First-principles data

Crystal  Symmetry  Case  Functional  Remark  ΔEf [eV]
La₃Rh₂  R-3, no. 148  neutral point defect Va_La (14-fold site), rhodium-rich, 30 atoms/cell  r2SCAN+SOC  doubtful: it includes the strain energy of another functional's geometry  -0.40